Calculations on Lu2Au2Sn (P42/mnm) with r2SCAN meta-GGA yield a net magnetization of 0.00 μ_B/atom.
With r²SCAN+rVV10, we obtain for rhombohedral Na4TlF5 (R-3m, rhombohedral) a calculated band gap of 2.27 eV.